Simulation summary

compound & space group & method & result \\
\hline
ScZr5In3 intermetallic & P63/mcm, hexagonal & r²SCAN & magnetisation 0.068 T; spin polarisation at Fermi level 13 % \\
WCr2Pt8 intermetallic & Immm, orthorhombic & r²SCAN & resistivity times mean free path along worst axis 27.7 ×10⁻¹⁶ Ω m² \\